Simulation summary

chlorine at a Σ3 (112)[1-10] symmetrical tilt grain boundary in face-centered cubic copper, substituting for Cu, 1.6 solute atoms per nm² | PBEsol + Landauer transport (remark: the same calculation in r2SCAN missed its lab check on pure metals' clean boundaries; may not be converged) | increase in resistance-area product over the clean boundary: 0.243 fΩ m² | AR: 0.347 fΩ m² | electron reflection coefficient R (mean): 28.1 % | areal Landauer conductance: 0.8100 ×10¹⁵ S/m²
Si at the Σ3(111)[1-10] coherent twin boundary in fcc Ir, substituting for Ir, 1.3 solute atoms per nm² | LAK + Landauer transport (remark: the same calculation in r2SCAN missed its lab check on pure metals' clean boundaries; may not be converged) | increase in resistance-area product over the clean boundary: 0.113 fΩ m² | AR: 0.213 fΩ m² | electron reflection coefficient R (mean): 28.3 % | areal Landauer conductance: 1.333 ×10¹⁵ S/m²
C interstitial at an asymmetric CSL boundary in bcc Mo, Σ = 17, θ = 61.9°, boundary planes (1 -5 5)/(-7 -1 1), site ranked 2 of 64 from the most stable by a learned potential, 0.71 solute atoms per nm² | r²SCAN + Landauer transport (remark: this method missed its lab check on pure metals' clean boundaries) | increase in resistance-area product over the clean boundary: -0.009 fΩ m² | AR: 0.943 fΩ m² | average reflection probability R for electrons incident from the (1 -5 5) grain: 51.8 % | average reflection probability R for electrons incident from the (-7 -1 1) grain: 54.4 % | areal Landauer conductance: 0.5635 ×10¹⁵ S/m²
cobalt at the Σ5 [001](310) symmetrical tilt grain boundary in fcc rhodium, substituting for Rh, 4.38 solute atoms per nm² | LDA + Landauer transport (remark: the same calculation in r2SCAN missed its lab check on pure metals' clean boundaries; the solute changed the boundary's structure; the functionals differ widely on the added resistance; what a magnetic solute adds depends strongly on the functional; may not be converged) | increase in resistance-area product over the clean boundary: -0.048 fΩ m² | AR: 0.494 fΩ m² | electron reflection coefficient R (mean): 53.8 % | areal Landauer conductance: 1.089 ×10¹⁵ S/m²
silicon incorporated on the nickel sublattice at the Σ5 (210) symmetric tilt grain boundary about [001] in CsCl-type NiAl, 1.36 solute atoms per nm² | PBEsol + Landauer transport (remark: the same calculation in r2SCAN missed its lab check on pure metals' clean boundaries; may not be converged) | increase in resistance-area product over the clean boundary: 0.069 fΩ m² | AR: 0.852 fΩ m² | electron reflection coefficient R (mean): 46.5 % | areal Landauer conductance: 0.5464 ×10¹⁵ S/m²
N-decorated (11-21)[1-100] symmetric tilt grain boundary in hcp Ru, interstitial, 2.39 solute atoms per nm² | PBEsol + Landauer transport (remark: the same calculation in r2SCAN missed its lab check on pure metals' clean boundaries; may not be converged) | increase in resistance-area product over the clean boundary: 0.108 fΩ m² | AR: 0.506 fΩ m² | electron reflection coefficient R (mean): 44.1 % | areal Landauer conductance: 0.8719 ×10¹⁵ S/m²
F-doped asymmetric Σ75 (3 -4 0)/(2 -11 10) grain boundary (52.2°) in CsCl-type RuAl, lowest arrangement found, 3.0 solute atoms per nm² | LAK + Landauer transport (remark: the same calculation in r2SCAN missed its lab check on pure metals' clean boundaries; the solute changed the boundary's structure; without spin, though a magnetic state lies lower) | increase in resistance-area product over the clean boundary: 0.82 fΩ m² | AR: 2.23 fΩ m² | average reflection probability R for electrons incident from the (3 -4 0) grain: 75.1 % | average reflection probability R for electrons incident from the (2 -11 10) grain: 75.2 % | areal Landauer conductance: 0.3369 ×10¹⁵ S/m²
Cu substituting for Al at the Σ5 (210)[001] symmetric tilt grain boundary in L12 Al3Sc, 2.68 solute atoms per nm² | r²SCAN + Landauer transport (remark: this method missed its lab check on pure metals' clean boundaries; may not be converged) | increase in resistance-area product over the clean boundary: 0.63 fΩ m² | AR: 2.17 fΩ m² | electron reflection coefficient R (mean): 55.6 % | areal Landauer conductance: 0.2560 ×10¹⁵ S/m²